| compound | symmetry | system | theory | theoretical band gap [eV] |
|---|---|---|---|---|
| zircon-type BiVO4 | - | P = 12 GPa | HSE06 | 3.13 |
| YLiOSe | P3m1, #156 | constrained to the YLiOTe lattice | GW (G₀W₀@PBE) | 2.29 |